Computed values

According to r2SCAN, a complex of C at the O position and Ti at the Zr position in monoclinic ZrO2 [P21/c] (charge +2, on the O site with 3 Zr at 2.05 to 2.16 Å) (remark: such values missed their lab check) has an initial-state O 1s core-level binding-energy shift relative to the perfect crystal (single atom 3.3 Å from the defect center, lower value of the 2 inequivalent sites at that distance) of 0.29 eV, an O 1s BE(defective) − BE(pristine), initial state only, single atom, higher-valued of 2 kinds of site at 3.3 Å from the defect centre of 0.40 eV, an initial-state O 1s core-level binding-energy shift relative to the perfect crystal (single atom 3.4 Å from the defect center, lower value of the 2 inequivalent sites at that distance) of 0.34 eV, an O 1s BE(defective) − BE(pristine), initial state only, single atom, higher-valued of 2 kinds of site at 3.4 Å from the defect centre of 0.43 eV, an initial-state chemical shift of the oxygen 1s binding energy for one atom 3.5 Å from the centre of the defect, referenced to the perfect lattice of 0.34 eV and an initial-state chemical shift of the oxygen 1s binding energy for one atom 4.2 Å from the centre of the defect, referenced to the perfect lattice of 0.61 eV.